Simulation summary

amorphous HfO$_{2}$ capacitor with TiN(001) electrodes and 5.2 excess O atoms per nm², Hf atom (bonded to 7 O at 2.07 to 2.24 Å and 1 N at 2.73 Å; bonded to the added O; 2.6 Å into the amorphous HfO2 from the electrode's outer plane) at interstitial O (1.8 Å into the amorphous HfO2 from the electrode's outer plane) in a stack | LAK ΔSCF on r²SCAN geometries (remark: atoms' shifts narrowly missed their lab check; one small model of the interface; the stack has a lower, rebuilt form; includes a wider rearrangement of the stack; atoms move off their sites; the oxide's binding energies are probably too high) | Hf 4f chemical shift with respect to HfF$_{4}$ vapour (solid's binding energy from the Fermi level, vapour's from the vacuum level) -8.85 eV
metal-insulator-metal structure with W(110) electrodes and an amorphous HfO$_{2}$ dielectric, Hf atom (bonded to 5 O at 2.05 to 2.20 Å and 1 W at 2.83 Å; 2.6 Å into the amorphous HfO2 from the electrode's outer plane) in a stack | PBEsol ΔSCF on r²SCAN geometries (remark: atoms' shifts narrowly missed their lab check; one small model of the interface; the stack has a lower, rebuilt form; a final state screened by an electron from the metal, up to 1 eV under the poorly screened one; the oxide's binding energies are probably too high) | Hf 4f chemical shift with respect to HfF$_{4}$ vapour (solid's binding energy from the Fermi level, vapour's from the vacuum level) -9.34 eV